| crystal | symmetry | case | theory | mean density of states in a window of roughly ±0.4 eV centred on E_F [states/eV per atom] |
|---|---|---|---|---|
| Y3LaCa4Te8 | R-3m | tellurium-site bromine (BrTe) (next to 3 Ca, 1 La and 2 Y), 1 in every 16 substituted | BEEF-vdW | 0.524 |